First-principles data

Calculations on Sr2CoTaO6 (space group Fm-3m) with hybrid DFT (HSE06) yield a calculated VBM–CBM gap of 4.0 eV. With r²SCANh, we obtain for Ba2TiReO6 (barium titanium rhenium oxide) (space group P4/mmm) a calculated VBM–CBM gap of 2.1 eV. Calculations on K2AsO2(N3) (space group Ama2) with r²SCAN+rVV10 yield a calculated VBM–CBM gap of 3.4 eV. Calculations on UTi4C2N3 (space group R-3m) with DFT (r2SCAN) yield a calculated VBM–CBM gap of 0.0 eV. With hybrid DFT (HSE06), we obtain for Sr2(CO3)(SO3) (space group Pm) a calculated VBM–CBM gap of 6.3 eV. Calculations on Ba2BiScO6 (barium bismuth scandium oxide) (space group Fm-3m) with DD-r²SCANH with spin-orbit coupling yield a calculated VBM–CBM gap of 4.4 eV. Calculations on BaAu2O2 (barium gold oxide) (space group I4_1/amd) with hybrid DFT (HSE06) yield a calculated VBM–CBM gap of 2.5 eV. With DFT (PBE), we obtain for Li10Si2As (space group R-3m) a calculated VBM–CBM gap of 0.0 eV.